DFT results

With ωB97M-V//ωB97X-D3(BJ), we obtain for gaseous Sb(SMe)3 (name: tris(methanethiolato)antimony) a Sb 5p share of the extra electron's orbital in the relaxed anion of 60 %, a S 3p share of the extra electron's orbital in the relaxed anion of 34 % and a root-mean-square radius of the extra electron's orbital in the relaxed anion of 2.3 Å.